Calculated properties

## Pa3PuN7 (Cmcm, no. 63)
DFT-HSE06 results
calculated band-gap energy: 1.70 eV